Calculated properties

Within rev-vdW-DF2, a bilayer of PtSSe (Se-Pt-S from the bottom) on PtSSe (S-Pt-Se from the bottom) sliding from AbC AbC to AbC BcA stacking (site order: bottom to top, uppercase = anion) (remark: not checked against measurements) is found to have an a (fixed at the monolayer value) of 3.628 Å.

parallel bilayer CdCl2, AbC AbC → AbC BcA sliding (site order: bottom to top, uppercase = anion) was studied in r2SCAN+rVV10, where its a (fixed at the monolayer value) equals 3.812 Å.

a parallel bilayer of MgBr2 on ZrSe2 sliding from AbC AbC to AbC BcA stacking (sites lettered from the bottom, anions in capitals, strained to a common lattice) was studied in optB86b-vdW (remark: not checked against measurements), where its lattice parameter equals 3.786 Å, its Δ(V_vac,top − V_vac,bottom) equals -58.3 mV and its 2D ferroelectric polarization (half the magnitude of the out-of-plane dipole change per area on switching) equals 0.258 pC/m.

Within DFT-LDA, a parallel bilayer of CdI2-type PbCl2 sliding from AbC AbC to AbC BcA stacking (site order: bottom to top, uppercase = anion) (remark: not checked against measurements) is found to have an a (fixed at the monolayer value) of 4.221 Å, an energy barrier for sliding out of AbC BcA stacking of 41.66 meV per unit cell, a sliding barrier per area (out of AbC BcA stacking) of 2.700 meV/Å², an interlayer sliding barrier out of the AbC AbC stacking of 16.78 meV per unit cell and a peak interlayer shear stress (out of AbC BcA stacking) of 542 MPa.

an antiparallel bilayer of H-WTe2 on GaS sliding from AbbA BaB to AbbA CbC stacking (sites lettered from the bottom, anions in capitals, strained to a common lattice) was studied in rev-vdW-DF2 (remark: not checked against measurements), where its lattice parameter equals 3.565 Å, its Δ(V_vac,top − V_vac,bottom) equals -3.7 mV and its 2D ferroelectric polarization (half the magnitude of the out-of-plane dipole change per area on switching) equals 0.016 pC/m.

Within r2SCAN+rVV10, 6-layer MoS2 (stacking AbA, CaC, AbA, BcB, AbA, BcB) (site order: bottom to top, uppercase = anion) is found to have an a (fixed at the monolayer value) of 3.171 Å, a ΔV (top vacuum − bottom vacuum) of -56.4 mV and an out-of-plane 2D polarisation (positive upwards) of -0.499 pC/m.

a 5-layer stack of InSe in AbbA BccB CaaC BccB CaaC stacking (site order: bottom to top, uppercase = anion) was studied in optB86b-vdW (remark: not checked against measurements), where its a (fixed at the monolayer value) equals 4.022 Å, its ΔV (top vacuum − bottom vacuum) equals -14.0 mV and its out-of-plane 2D polarisation (positive upwards) equals -0.124 pC/m.

α-In2Se3-type AlInS3 QL, atomic order S-Al-S-In-S (bottom first) (relaxed from polar initial positions, fourfold metal on the lower side, sixfold on the upper) was studied in GGA-PBEsol (remark: not checked against measurements; another form is lower than the polar one), where its lattice parameter equals 3.731 Å, its distance between the top and bottom atomic planes equals 6.05 Å, its central-anion displacement above the metal mid-height equals 0.253 Å, its out-of-plane 2D polarisation (positive upwards) equals -15.86 pC/m and its ΔV (vacuum above minus vacuum below) equals -1.791 V.

a ZrSSe (S-Zr-Se from the bottom) on ZrS2 bilayer as its top layer slides from the AbC AbC into the AbC BcA stacking (stacking listed bottom to top, anions in uppercase, layers strained to a common in-plane lattice constant) was studied in rev-vdW-DF2 (remark: not checked against measurements), where its lattice parameter equals 3.685 Å, its Δ(V_vac,top − V_vac,bottom) equals -6.9 mV and its 2D ferroelectric polarization (half the magnitude of the out-of-plane dipole change per area on switching) equals 0.030 pC/m.